| formula | space group | functional | intensity reflection coefficient at 450 nm [%] | intensity reflection coefficient at 550 nm [%] | intensity reflection coefficient at 633 nm [%] | intensity reflection coefficient at 650 nm [%] |
|---|---|---|---|---|---|---|
| Ir2SrTaTi | I-4m2 | r2SCAN | 44 | 41 | 45 | 45 |
| Mg2Sc3 | P4/mmm | r2SCAN | 54 | 58 | 53 | 52 |
| InMg6Zn6 | Immm | r2SCAN | 87 | 86 | 87 | 87 |
| Ti4AuGaN2 | P-6m2 | r2SCAN | 53 | 53 | 53 | 55 |
| Ni3C (nickel carbide) | P6_322 | r2SCAN | 45 | 43 | 46 | 48 |
| Pt6Y5 | Cmmm | r2SCAN | 50 | 49 | 42 | 42 |
| Pd2PtZn8 | C2/m | r2SCAN | 43 | 61 | 66 | 66 |
| Al9Ge2La3 | Immm | r2SCAN | 65 | 64 | 66 | 66 |
| Zr5Re24 | I-43m | r2SCAN | 58 | 61 | 61 | 61 |
| Ni6P5Sc2 | I4/mmm | r2SCAN | 43 | 45 | 51 | 52 |
| AgPdY | I4mm | r2SCAN | 34 | 30 | 46 | 50 |
| Au3Ga4La2Ni | P-4m2 | r2SCAN | 47 | 58 | 56 | 56 |
| Au2BaCa2 | Cmc2_1 | r2SCAN | 56 | 70 | 70 | 71 |
| Y5GaS5 | C2/m | r2SCAN | 23 | 22 | 23 | 24 |
| V4W3Rh | Pmmm | r2SCAN | 56 | 60 | 65 | 66 |
| Au2Mg3Rh | P4/mmm | r2SCAN | 65 | 72 | 79 | 80 |
| Fe2Ir | Cmcm | r2SCAN | 51 | 52 | 55 | 55 |
| Fe6IrPt | P4/mmm | r2SCAN | 52 | 54 | 58 | 59 |
| Ca6PtRh2 | Immm | r2SCAN | 49 | 49 | 50 | 51 |
| Pd6VW | P-6m2 | r2SCAN | 65 | 63 | 62 | 63 |
| Ba5Cd2FSb5 | Cmcm | r2SCAN+rVV10 | 44 | 39 | 38 | 37 |
| MgS6Y5 | C2/m | r2SCAN | 30 | 67 | 75 | 75 |
| ScZr2Rh3 | P4/mmm | r2SCAN | 34 | 40 | 51 | 52 |
| Al5CuPd6 | Immm | r2SCAN | 31 | 57 | 76 | 80 |
| Zr2Fe3Ru | P63/mmc | r2SCAN | 57 | 58 | 61 | 61 |
| Mo4V4W3 | C2/m | r2SCAN | 57 | 57 | 59 | 59 |
| AgAuTa2S4 | P-3m1 | r2SCAN | 25 | 42 | 41 | 40 |
| Ag6MgY5 | Immm | r2SCAN | 39 | 42 | 53 | 57 |
| AuRh4Sn3Sr2 | P-4m2 | r2SCAN | 50 | 53 | 57 | 57 |
| Cu2S (cuprous sulfide) | P2_1 | r2SCAN | 34 | 33 | 34 | 34 |
| Cu4MgY | F-43m | r2SCAN | 50 | 61 | 69 | 70 |
| MgRh2Zr | Fm-3m | r2SCAN | 44 | 46 | 37 | 44 |